Calculated properties

When RbEuAs2O7 [#1] is calculated with r²SCAN, the calculated density is 4.11 g/cm3, the formation energy with respect to competing phases is 43 meV per atom and the atomization energy per atom is 4.57 eV per atom.